First-principles data

Calculations on La4YS7 (space group Cm) with r2SCAN+rVV10 yield an avg. Bader charge (La) of 1.86 e, an avg. Bader charge (Y) of 1.98 e and an avg. Bader charge (S) of -1.35 e.

With r²SCAN, we obtain for tetragonal Co1 Si3 Y1 (space group I4mm, tetragonal) an avg. Bader charge (Y) of 1.71 e, an avg. Bader charge (Co) of -1.16 e and an avg. Bader charge (Si) of -0.19 e.

Calculations on Sr2Ni2Zn15 (space group R-3m) with r²SCAN yield an avg. Bader charge (Sr) of 1.31 e, an avg. Bader charge (Ni) of -0.27 e and an avg. Bader charge (Zn) of -0.14 e.

Calculations on trigonal Cs1 S1 Se1 Y1 (space group P-3m1, trigonal) with r2SCAN+rVV10 yield an avg. Bader charge (Cs) of 0.77 e, an avg. Bader charge (Y) of 2.01 e, an avg. Bader charge (Se) of -1.37 e and an avg. Bader charge (S) of -1.42 e.

With r²SCAN, we obtain for monoclinic Ga4 Nb1 O8 (space group C2/m, monoclinic) an avg. Bader charge (Ga) of 1.99 e, an avg. Bader charge (Nb) of 2.52 e and an avg. Bader charge (O) of -1.31 e.

With r²SCAN, we obtain for tetragonal Cu6 S8 Ta1 Ti1 (space group P-4m2, tetragonal) an avg. Bader charge (Cu) of 0.51 e, an avg. Bader charge (Ti) of 1.66 e, an avg. Bader charge (Ta) of 1.86 e and an avg. Bader charge (S) of -0.82 e.

Calculations on orthorhombic Al3 Ba1 Co2 (space group Cmcm, orthorhombic) with r²SCAN yield an avg. Bader charge (Ba) of 1.04 e, an avg. Bader charge (Co) of -1.89 e and an avg. Bader charge (Al) of 0.92 e.

With r²SCAN, we obtain for monoclinic Br3 C6 Ce5 (space group C2/m, monoclinic) an avg. Bader charge (Ce) of 1.73 e, an avg. Bader charge (C) of -1.07 e and an avg. Bader charge (Br) of -0.75 e.

With r²SCAN, we obtain for PbNb2F11 (space group Ibam) an avg. Bader charge (Pb) of 1.73 e, an avg. Bader charge (Nb) of 2.98 e and an avg. Bader charge (F) of -0.70 e.

Calculations on tetragonal Mo1 Pt9 Sc2 (space group P4/mmm, tetragonal) with r²SCAN yield an avg. Bader charge (Sc) of 1.72 e, an avg. Bader charge (Mo) of 1.28 e and an avg. Bader charge (Pt) of -0.53 e.

With r²SCAN, we obtain for rhombohedral Ni3 Rh3 Zn1 (space group R-3, rhombohedral) an avg. Bader charge (Ni) of 0.10 e, an avg. Bader charge (Rh) of -0.23 e and an avg. Bader charge (Zn) of 0.41 e.

Calculations on monoclinic Ag2 Np1 S5 Sr2 (space group C2/m, monoclinic) with r²SCAN yield an avg. Bader charge (Ag) of 0.36 e, an avg. Bader charge (Sr) of 1.55 e, an avg. Bader charge (Np) of 2.01 e and an avg. Bader charge (S) of -1.17 e.

With r²SCAN, we obtain for Ce2NpZrN6 (space group P21/c) an avg. Bader charge (Ce) of 2.08 e, an avg. Bader charge (Np) of 2.35 e, an avg. Bader charge (Zr) of 2.39 e and an avg. Bader charge (N) of -1.48 e.

With r2SCAN+U, we obtain for Sr2CoO4 (space group P1) an avg. Bader charge (Sr) of 1.60 e, an avg. Bader charge (Co) of 1.74 e and an avg. Bader charge (O) of -1.23 e.

With r2SCAN+U, we obtain for trigonal Cr1 Cu2 O4 Sc1 (space group P-3m1, trigonal) an avg. Bader charge (Cu) of 0.59 e, an avg. Bader charge (Sc) of 2.07 e, an avg. Bader charge (Cr) of 1.86 e and an avg. Bader charge (O) of -1.28 e.

Calculations on triclinic C15H18Cl2O3 (space group P-1, triclinic) with r2SCAN+rVV10 yield an avg. Bader charge (C) of 0.18 e, an avg. Bader charge (H) of 0.08 e, an avg. Bader charge (O) of -1.19 e and an avg. Bader charge (Cl) of -0.25 e.